{"formula": "rhombohedral aluminum fluoride", "case": "Cd(Al), 1 in 8", "xc": "LDA", "total spin moment per cell [μ_B]": 1, "largest atomic spin magnetic moment [μ_B]": 0.193}